First-principles data

Compound  Symmetry  System  Functional  Remark  Result
hafnium titanate(011) surface  P21212  -  r²SCAN  perhaps lowered by a distortion  surface energy σ 1.25 J m⁻²
Sr3Ir2O7(100) surface  P2/c  -  r²SCAN  -  surface energy σ 0.64 J m⁻²
CuZn2AlSe4  I-4  -  r²SCAN  -  enthalpy of formation -0.80 eV/atom
CaCu3Mn3RuO12(10-11) surface  R-3  -  r²SCAN  -  surface energy σ 1.34 J m⁻²
Al2CS  I-42d  -  HSE  -  enthalpy of formation -0.67 eV/atom
Ta2InC(0001) surface  P63/mmc  -  r²SCAN  -  surface energy σ 1.90 J m⁻²
Zr5Pb3Si  P63/mcm  (10-10) surface  r²SCAN  -  surface energy σ 1.29 J m⁻²
LaMgGe2  I41/amd  -  r²SCAN  -  total magnetic moment per atom 0.00 μB/atom
Ag4BiIn3(SeO4)8  C2/m  -  r²SCANh  -  enthalpy of formation -0.85 eV/atom
Mg2PtCu3(01-15) surface  R-3m  -  r²SCAN  -  work function φ 4.23 eV
Y3ZrRh4  P4/mmm  -  r²SCAN  -  total magnetic moment per atom 0.00 μB/atom
MgNi4O8  R3m  -  r²SCAN+U  -  shear modulus G 61 GPa; elastic modulus (E) 160 GPa
Y4CoGa3  Pmm2  -  r²SCAN  -  enthalpy of formation -0.54 eV/atom
Ti2Si3  Pmmn  -  r²SCAN  -  bulk modulus B0 142 GPa
BiScO3  R3c  Bi on Sc's site  the study of a defect (r²SCAN, against HSE06's band edges)  -  ΔEf of the defect at midgap under optimal growth conditions for its formation 0.77 eV
AgMg2AlSe4  Pmn21  Va_Se (q = 0), Se-rich  r²SCAN  -  ΔEf 3.35 eV
LaNi4Si(131) surface  Cmmm  spin-restricted  r²SCAN  -  surface energy σ 1.63 J m⁻²
Cd2TeSe  P-4m2  -  r²SCAN+rVV10  -  D_calc 5.71 g cm⁻³; formation energy ΔEcp relative to the most competing phases 15 meV per atom; atomization energy per atom 2.57 eV/atom
AgCuCdSiTe4  I-4  Cr_Si  the study of a defect (r²SCAN+rVV10, against HSE06's band edges)  -  ΔEf of the defect at midgap under optimal growth conditions for its formation 1.33 eV
NaInGe2O6  C2/c  -  HSE  -  total magnetic moment per atom 0.00 μB/atom
FeAs3O6  Cmc21  -  r²SCAN+U  -  theoretical VBM–CBM gap 2.20 eV
LiMg2Ag2(151) surface  Cmcm  -  r²SCAN  -  surface energy σ 0.87 J m⁻²
Cs2CaI4  I4/mmm  -  r²SCAN  -  bulk modulus B0 12 GPa
Y3AlC  Pm-3m  -  r²SCAN+rVV10  -  total magnetic moment per atom 0.00 μB/atom